formula	space group	system	method	remark	result
antiferrodistortive strontium titanate	-	technetium on the titanium site, charge -1, spin 1, about C2h symmetry, nucleus: O with 1 Ti at 1.87 Å, 1 Tc at 2.01 Å and 2 Sr at 2.70 to 2.71 Å, 2.01 Å from the atom with the most spin, mean of 2 alike	HSE06	some of the distortion may be the host's own	isotropic ¹⁷O hyperfine coupling a 0.03 MHz; axial ¹⁷O hyperfine coupling b (A∥ = a + 2b) 2.34 MHz; quadrupole coupling eQVzz/h of ¹⁷O -2.03 MHz; field-gradient asymmetry η 0.16; net spin on the atom (in its Voronoi cell) 0.057 electrons; net p spin on the atom (in its PAW sphere) 0.032 electrons
aluminum nitride	-	complex of beryllium on the aluminum site and oxygen on the nitrogen site, charge 0, Cs symmetry, atom: the defect's O, with 3 Al as neighbours	r2SCAN	-	single-atom (Einstein) wavenumber (stiffest axis, with all other atoms held) 581 cm-1; single-atom (Einstein) wavenumber (middle axis, with all other atoms held) 560 cm-1; single-atom (Einstein) wavenumber (softest axis, with all other atoms held) 366 cm-1
Al2SbAs	P-4m2	interstitial Zn, an ordered alloy, with the pure elements as reservoirs	rev-vdW-DF2 with HSE06 band edges	a lower state may be missing; not checked against measurements	formation energy with Fermi level in mid gap 1.54 eV; most stable charge with Fermi level in mid gap 1 e
boron nitride	F-43m	complex of carbon on the nitrogen site and a vacant nitrogen site, charge +1, spin 1/2, about Cs symmetry, nucleus: B with 3 N at 1.50 Å, with the most spin	r2SCAN on HSE06 geometries	-	quadrupole coupling eQVzz/h of ¹¹B 3.13 MHz; net spin on the atom (in its Voronoi cell) 0.234 electrons
non-crystalline In-Zn oxide of metal composition In:Zn = 2:1	-	O atom (bonded to 3 In; 3.35 Å from the defect) at interstitial H (charge +1; as a hydroxyl; nearest metals Zn at 2.3 Å, In at 2.6 Å, In at 2.7 Å, In at 2.8 Å and In at 3.0 Å)	HSE06 on r2SCAN geometries	such values missed their lab check; a learned potential made the glass	quadrupole coupling C_Q of ¹⁷O 3.65 MHz
the aqueous cleavage of the Si-O bond of Si(OSiH3)F2-OSiH3 (a cluster model of SiO2) by water	-	6 further explicit waters, in pure water, associative path	LC-ωPBE-D3(BJ)/SMD//B3LYP-D4	this method missed its lab check	Gibbs energy barrier at 25 °C (largest rise from the reactants or any minimum reached first) 45.3 kJ/mol; log10 of the Eyring rate per bond in s⁻¹ (25 °C, in pure water) 4.9
bare Ge(100)-p(2×2), buckled-dimer reconstruction	-	reaction Ti(OiPr)4 → Ti(OiPr)3* + OiPr* (dissociative adsorption), surface cell area 1.28 nm²	r2SCAN+rVV10	-	zero-point correction to the adsorption energy before reaction 0.01 eV; zero-point correction to the reaction energy (from the separated reactants to the product) 0.02 eV
Ga7AlAs8	F-43m	Ca on Ga's site, an ordered alloy, on the 24g site with 4 As neighbours at a mean 2.46 Å	DD-RSH-CAM	-	distance from the Ca atom to its nearest neighbour, As (charge 0) 2.72 Å; displacement of the Ca atom from the lattice site (charge 0) 0.55 Å; distance from the Ca atom to its nearest neighbour, As (charge -1) 2.69 Å; displacement of the Ca atom from the lattice site (charge -1) 0.08 Å
zirconium diboride	P6/mmm	dissolved Fe, Δμ<sub>i</sub> ≤ 0 and vacancy E<sub>f</sub> ≥ 0 as the only bounds on the rich limits, no limits from other compounds	optB86b-vdW on r2SCAN geometries	not checked against measurements; may not be converged with the cell's size; this route is in doubt	equilibrium activation energy of diffusion as an interstitial, from its most stable site (Zr-rich) 5.79 eV; equilibrium activation energy of diffusion as an interstitial, from its most stable site (B-rich) 7.24 eV
single Cs impurity in porous organosilicate glass (SiCOH) with methyl groups numbering two-thirds of the Si atoms	-	Fermi level at the middle of the band gap	r2SCAN	not checked against measurements; the glass is a bond-switching model	most stable charge state 1 e
initially bare Au(111), after adsorbing 3.4 F per nm²	-	reaction HF(g) → F(surface) + 1/2 H2(g), 0.87 nm² cell	RPBE//r2SCAN+rVV10	r2SCAN+rVV10 missed its lab check	mean reaction energy (from zero up to this coverage) 1.39 eV
gas-phase ligand exchange Cu(dmap)2 + SiH(CH3)3 → CuH(dmap) + Si(CH3)3(OCH(CH2N(CH3)2)(CH3))	-	dmap: 1-dimethylamino-2-propoxide	PBE0-D3(BJ)//ωB97X-D3(BJ)	not checked against measurements; the saddle lies below the separated products	activation enthalpy at 298 K (from separated reactants, doublet path) 37.5 kJ/mol
non-polar orthorhombic (Pbcn) Hf0.5Zr0.5O2 with Ca on 3.12% of the cation sites and Ta on 6.25% of the cation sites	-	stress-free, one quasi-random Zr15Hf14Ta2CaO64 cell	PBEsol	not checked against measurements	shortest edge of the pseudocubic cell 4.937 Å; middle edge of the pseudocubic cell 5.204 Å; longest edge of the pseudocubic cell 5.709 Å
non-crystalline In-Ga oxide of metal composition In:Ga = 1:1	-	In atom (bonded to 5 O at 2.05 to 2.37 Å) (the lower in coupling of 2 such), quenched, defect-free, sample ID 8	r2SCAN with semicore states	such values missed their lab check, which had only other elements; a learned potential made the glass	quadrupole coupling C_Q of ¹¹⁵In -282 MHz
silicon at the coincidence-lattice interface between the (111) face of Cu and the (0001) face of Ti	-	Γ = 1/0.66 atoms/nm², 4:3 interface supercell, twisted by 30°, Ti lattice strained -0.6% and -0.6%	RPBE	not checked against measurements; an idealized interface, with no sites tried inside the Ti	segregation energy from a substitutional site in bulk Cu (negative if bound) (most stable site) -0.36 eV
gallium phosphide	F-43m	O on P's site at the Ga core of the 30° Shockley partial, Burgers vector 1/6⟨112⟩, line along ⟨110⟩, glide plane (111), core structure: glide set, with its core atoms paired along the line, one defect per 15.4 Å of line	r2SCAN	-	distance from O to its nearest atom (in the bulk, charge +1) 2.02 Å; Löwdin charge of O (in the bulk, charge +1) -0.67 e
the gas-phase dissociation Sc(NH2)(OEt)2 → Sc(OEt)2 + NH2	-	-	ωB97M-V//ωB97X-D3(BJ)	not checked against measurements	bond dissociation energy at 0 K 4.26 eV
intermetallic ScAl	Pm-3m	-	optB86b-vdW on r2SCAN geometries	-	energy of formation -0.5 eV/atom
reaction Al(hfac)(CH3)2* → Al(hfac)(CH3)* + CH3* on Al/Cu-terminated θ-CuAl2(101)	-	hfac: hexafluoroacetylacetonate	r2SCAN+rVV10//rev-vdW-DF2	the same calculation in rev-vdW-DF2 missed its lab check; the barrier may be far too high, as the top wasn't joined to the reactant; no saddle, as the path falls straight to the products	energy of the proposed path's top above the adsorbed reactant 0.60 eV; energy of the proposed path's top relative to the gas-phase reactant -1.42 eV
ordered Hf<sub>0.5</sub>Zr<sub>0.5</sub>O<sub>2</sub>	Pc	complex of silicon on the hafnium site and a vacant oxygen site, O position, neighbour shell 2 Hf + 1 Zr averaging 2.11 Å, spin moment 0 μB at q = 0, 1 μB at q = -1, metastable at q = 0	DD-r2SCAN	such values missed their lab check	relaxation energy (charge 0, from the geometry of charge -1) 1.07 eV; relaxation energy (charge -1, from the geometry of charge 0) 1.12 eV
hydroxylated anatase TiO<sub>2</sub>(001) at a terminal OH coverage of 4.7 nm⁻²	-	surface Ti atom (bonded to 6 O; 1.5 Å below the adsorbate-free surface's top heavy atom) beside the adsorbed product of the step O-Ti(OMe)3* + H2O → O-Ti(OH)(OMe)2* + MeOH (earlier: Ti(OMe)4 monomer binds at O-H and loses OMe as MeOH), areal coverage of 0.78 per square nanometer	r2SCAN ΔSCF on r2SCAN+rVV10 geometries	its lab check passed, but had no case like this; the real surface's full reconstruction is left out; its calibration, in a metal, may not carry over; the product may have lower forms; less sure for a transition metal in a compound	core-level Ti 2p3/2 binding energy (from the vacuum level of the adsorbate-free surface, calibrated to one measured line) 463.52 eV
zirconium carbide	Fm-3m	vacancy-mediated migration of magnesium, replacing zirconium, with a zirconium-site vacancy as its partner	RPBE on r2SCAN geometries	not checked against measurements; a lower path may be missing; activation energies built on it missed their lab check	migration barrier (in all three dimensions) 5.61 eV; top of the highest hop in which the guest moves (above the lowest guest-vacancy pair) 3.47 eV
one Sr atom on free-standing 1L 1H-MoS<sub>2</sub> with a 21.8°-misoriented 5-7 tilt boundary with Mo-Mo bonds	-	-	RPBE on r2SCAN+rVV10 geometries	not checked against measurements; assumes that the spin changes freely	barrier to pass through the sheet from where it lands 7.14 eV
non-crystalline Ga-Zn oxide of metal composition Ga:Zn = 2:1	-	Ga atom (neighbours O at 1.83, 1.90, 1.93 and 2.01 Å; nearest metal Ga at 2.88 Å; 1.76 Å from the defect) at an O vacancy (charge +1; the missing O was bonded to 2 Ga and 1 Zn; nearest metals Ga at 1.7 Å, Ga at 1.8 Å, Zn at 2.1 Å, Zn at 3.1 Å and Ga at 3.3 Å)	LAK on r2SCAN geometries	not checked against measurements; a learned potential made the glass; the isotropic part lacks core polarization; this form is never the stable one in HSE06	isotropic ⁶⁹Ga hyperfine coupling 457 MHz; principal ⁶⁹Ga hyperfine value (smallest in size) 427 MHz; principal ⁶⁹Ga hyperfine value (middle in size) 429 MHz; principal ⁶⁹Ga hyperfine value (largest in size) 514 MHz